According to DFT (r2SCAN), GdTa3H8 in Pm-3m has a net magnetization of 0.00 Bohr magnetons per atom. According to r2SCAN+U, tetragonal CoNbO₄ in I4₁md has a net magnetization of 0.00 Bohr magnetons per atom.